Calculated properties

When In(V) in S1 V1 (P-6m2) (on 1 of 18 sublattice sites) is calculated with r2SCAN+D3(BJ)-ATM+SOC, the density of states within about 0.4 eV of the Fermi level is 0.709 states/eV per atom.
We ran DFT-r2SCAN on neutral V(S) (next to 3 Mo) in Mo1 S2 Te2 Zr1 (P3m1) (24-atom simulation cell) and found that its density of states within about 0.4 eV of the Fermi level is 0.488 states/eV per atom.
We ran DFT (LDA) on Pd(Ag) (next to 9 Ag and 3 Al) in Ag2 Al2 Cu3 (P3m1) (25% Pd doping) and found that its density of states within about 0.4 eV of the Fermi level is 0.270 states/eV per atom.
We ran DFT-HSE06 on neutral Ga(i) in Ga7 Pd1 Y2 (P4mm) (30-atom simulation cell) and found that its density of states within about 0.4 eV of the Fermi level is 0.283 states/eV per atom.
We ran r2SCAN+D3(BJ) on S15 Sb1 Ta8 (P3m1) and found that its density of states within about 0.4 eV of the Fermi level is 0.571 states/eV per atom.
When a neutral Y vacancy (next to 5 Bi and 1 Se) in Y5Bi4Se (I4/m) (30-atom cell) is calculated with MGGAC, the density of states within about 0.4 eV of the Fermi level is 0.133 states/eV per atom.
When O(C) in Au2 C1 N1 V4 (P-3m1) (on 1 of 4 sublattice sites) is calculated with HSE03, the density of states within about 0.4 eV of the Fermi level is 0.513 states/eV per atom.
When Pt substituting for Ge in Cu2GeS3 (Imm2) (1 in 5) is calculated with DFT-PBEsol, the density of states within about 0.4 eV of the Fermi level is 0.269 states/eV per atom.
When vanadium at the tantalum position (15-fold site) in Cr3 Ta4 (Cmmm) (on 1 of 16 sublattice sites) is calculated with OFR2, the density of states within about 0.4 eV of the Fermi level is 0.869 states/eV per atom.
When neutral O(i) in ordered Sn0.1Ge0.9 (Imm2) (30-atom simulation cell) is calculated with DFT-r2SCAN, the density of states within about 0.4 eV of the Fermi level is 0.021 states/eV per atom.
We ran DFT (LDA) on Sn substituting for Al in CoGa4Al (I4/mcm) (1 in 4) and found that its density of states within about 0.4 eV of the Fermi level is 0.361 states/eV per atom.
When neutral V(La) in Au4 Ga3 La2 Sb1 (P-4m2) (30-atom simulation cell) is calculated with BEEF-vdW, the density of states within about 0.4 eV of the Fermi level is 0.542 states/eV per atom.
We ran r2SCAN+SOC on neutral V(Mg) in Mg1 Ti2 Zr3 (P4/mmm) (24-atom simulation cell) and found that its density of states within about 0.4 eV of the Fermi level is 1.126 states/eV per atom.
We ran DFT-PBEsol on Ta8BP3 (P422) and found that its density of states within about 0.4 eV of the Fermi level is 0.536 states/eV per atom and its energy of mixing from Ta2B and Ta2P in the I4/mcm structure is -21.67 meV/atom.
When In6 La1 Y1 (P-6m2) is calculated with DFT-PBEsol, the density of states within about 0.4 eV of the Fermi level is 0.404 states/eV per atom.
When neutral Ta(Hf) in C6 Hf2 Nb3 Ta1 (P-3m1) (36-atom simulation cell) is calculated with TM, the density of states within about 0.4 eV of the Fermi level is 0.315 states/eV per atom.
When Ti(Zr) (site 3 of 4) in C1 Hf1 N4 Zr4 (I4mm) (on 1 of 20 sublattice sites) is calculated with DFT-PBEsol, the density of states within about 0.4 eV of the Fermi level is 0.286 states/eV per atom.
When Ti2 V13 W12 (Cm) (far configuration) is calculated with DFT-HSE06, the density of states within about 0.4 eV of the Fermi level is 0.869 states/eV per atom.
When Ge4 Se3 Te1 Zn4 (P3m1) is calculated with DFT-r2SCAN, the density of states within about 0.4 eV of the Fermi level is 0.340 states/eV per atom.
We ran DFT (LDA) on Cr(V) (8-fold site) in Mg1 O10 V4 (Amm2) (25% Cr doping) and found that its density of states within about 0.4 eV of the Fermi level is 0.271 states/eV per atom, its spin polarisation near the Fermi level is 35.83 %, its net spin moment of the cell is 2.233 μB and its largest spin moment on one atom is 0.539 μB.
When Cu3 P1 (P6_3cm) is calculated with optB88-vdW, the density of states within about 0.4 eV of the Fermi level is 0.153 states/eV per atom.
When neutral V(H) in Au1 H1 Te1 (P-1) (36-atom simulation cell) is calculated with rVV10, the density of states within about 0.4 eV of the Fermi level is 0.182 states/eV per atom.
We ran DFT-HSE06 on Ca1 Co1 Ga4 (P2_1/m) and found that its density of states within about 0.4 eV of the Fermi level is 0.383 states/eV per atom.
We ran DFT-HSE06 on a neutral Ti vacancy in HfTiCu2Ge4 (P4mm) (32-atom cell) and found that its density of states within about 0.4 eV of the Fermi level is 0.328 states/eV per atom.
When neutral V(Y) in Ga1 Pd5 Y1 (P4/mmm) (28-atom simulation cell) is calculated with DFT-r2SCAN, the density of states within about 0.4 eV of the Fermi level is 0.550 states/eV per atom.
We ran r2SCAN+rVV10 on Cd(Ca) in Al4 Ca1 Ni2 Sc1 (Amm2) (on 1 of 4 sublattice sites) and found that its density of states within about 0.4 eV of the Fermi level is 0.440 states/eV per atom.
We ran r2SCAN+rVV10 on Hf(Cr) in A15 Cr3Si (on 1 of 24 sublattice sites) and found that its density of states within about 0.4 eV of the Fermi level is 0.628 states/eV per atom.
We ran vdW-DF2 on In(Al) (site 2 of 2) in Al3 Mg1 Zr12 (P4/mmm) (on 1 of 6 sublattice sites) and found that its density of states within about 0.4 eV of the Fermi level is 0.949 states/eV per atom.
We ran DFT (LDA) on Fe substituting for Pt in BaPt2 (Fd-3m) (1 in 16) and found that its density of states within about 0.4 eV of the Fermi level is 0.570 states/eV per atom, its spin polarisation near the Fermi level is -19.63 %, its net spin moment of the cell is 2.652 μB and its largest spin moment on one atom is 2.830 μB.
When ordered Ni3Si0.5Ge0.5 (Fm-3m) is calculated with DFT-PBEsol, the density of states within about 0.4 eV of the Fermi level is 0.658 states/eV per atom, the shear modulus (Hill average) is 107.7 GPa, the Young's modulus (Hill average) is 279.1 GPa, the highest zone-centre vibration of the computed cell is 332.1 cm⁻¹, the energy of mixing from Ni3Si and Ni3Ge in the Pm-3m structure is 5.483 meV/atom and the Poisson's ratio (Hill average) is 0.296.
When Al8 Co1 Ti3 (P2/m) is calculated with DFT-r2SCAN, the density of states within about 0.4 eV of the Fermi level is 0.451 states/eV per atom.
When Sb(Se) (site 6 of 7) in Pt2 S1 Se7 Ti2 (P3m1) (on 1 of 21 sublattice sites) is calculated with HSE12, the density of states within about 0.4 eV of the Fermi level is 0.140 states/eV per atom.